| formula | space group | method | result |
|---|---|---|---|
| TiVGa₂ intermetallic | No. 123 | r²SCAN | elastic stiffness C11 172 GPa; elastic stiffness C12 103 GPa; elastic stiffness C13 85.3 GPa; elastic stiffness C33 208 GPa; elastic stiffness C44 119 GPa; elastic stiffness C66 101 GPa |
| Ca₃MgAg₈ intermetallic | No. 160 | r²SCAN | DOS at the Fermi level 0.43 per eV per atom |
| ThVO₄F | No. 12 | r²SCAN | O 2p electron count per atom (filled states) 4.7; band center ε_2p − E_VBM of occupied O states -1.96 eV; F 2p electron count per atom (filled states) 5.5; band center ε_2p − E_VBM of occupied F states -2.88 eV |
| K₄Cu₃Cl₁₀ (potassium copper chloride) | No. 139 | r²SCAN | shear modulus 14.3 GPa; Young's modulus 37.5 GPa; Poisson coefficient 0.31; crystallographic density Dx 2.92 g/cm³; bulk modulus of elasticity 33.5 GPa; Ranganathan–Ostoja-Starzewski anisotropy index 0.22 |
| C17H11ClO2 | P21 | r2SCAN+rVV10 | shear modulus 4.7 GPa; Young's modulus 12.4 GPa; Poisson coefficient 0.32; crystallographic density Dx 1.47 g/cm³; bulk modulus of elasticity 11.1 GPa; Ranganathan–Ostoja-Starzewski anisotropy index 1.9 |
| CsNa₂GdBr₆ (cesium sodium gadolinium bromide) | No. 146 | r2SCAN+rVV10 shifted to the HSE06 gap | index of refraction at 589 nm for light polarized perpendicular to the c-axis 1.70; refractive index n in the crystallographic c direction at λ = 589 nm 1.71 |
| Y₅Al₂Sb₂ (yttrium aluminum antimonide) | No. 64 | r2SCAN+rVV10 | average Bader volume of Y 18.2 Å³; average Bader volume of Al 34.6 Å³; average Bader volume of Sb 42.7 Å³ |
| Zr₂Pd₅Pt₅ intermetallic | No. 12 | r²SCAN | formation energy from the elements -0.72 eV per atom |
| C₆H₇ClO₄S | No. 19 | r2SCAN+rVV10 shifted to the HSE06 gap | refractive index at 589 nm for light polarized along a 1.62; refractive index at 589 nm for light polarized along b 1.67; refractive index n in the crystallographic c direction at λ = 589 nm 1.75 |
| Hf₄FeAl intermetallic | No. 124 | r²SCAN | real relative permittivity (n² − k²) at 633 nm -0.56; imaginary part of the dielectric function at 633 nm 16 |
| HfSe (hafnium selenide) | No. 187 | r²SCAN | CIELAB lightness 74; a* coordinate in CIELAB color space 2; CIE b* 3; chroma in the CIE L*a*b* colour space 4 |
| BaCu(SeO4)2 | P-1 | r2SCAN+U | principal EFG component Vzz at the Ba site 7.27 ×10²¹ V/m²; asymmetry parameter of the electric field gradient at Ba 0.21; modulus of the barium nuclear quadrupole coupling e²Qq/h 41.5 MHz; highest ν_NQR(Ba) 20.9 MHz; principal EFG component Vzz at the Cu site -23.5 ×10²¹ V/m²; asymmetry parameter of the electric field gradient at Cu 0.05 |
| Ac₂MgVO₆ (actinium magnesium vanadium oxide) | No. 148 | r2SCAN+U shifted to the HSE06 gap | index of refraction at 589 nm for light polarized perpendicular to the c-axis 2.21; refractive index n in the crystallographic c direction at λ = 589 nm 2.24 |
| YPt₃Al₉ intermetallic | No. 155 | r²SCAN | real relative permittivity (n² − k²) at 633 nm 12; imaginary part of the dielectric function at 633 nm 20 |
| NaInGeS4 | Cmcm | r2SCAN+rVV10 | electron effective mass 0.29 m0 |
| Ni₂IrSi (nickel iridium silicide) | No. 123 | r²SCAN | bare conduction-electron plasma energy Ep 3.33 eV; energy of the lowest plasmon mode 20.13 eV; LSPR quality factor −ε′/ε″ (λ = 633 nm) 0.05; absorptance averaged over the solar spectrum in the opaque limit 37 %; daylight transmission at 10 nm thickness 15 %; energy width ΔE of the hyperbolic window 0.00 eV |